DFT results

- Ga2CS (R3m): PET-OMAD-S (machine-learned potential) G_H 57.14 GPa, polycrystalline Young's modulus (Hill) 141.8 GPa, elastic stiffness constant C11 211.9 GPa, elastic stiffness constant C12 58.36 GPa, elastic stiffness constant C13 35.12 GPa, elastic stiffness constant C33 154.6 GPa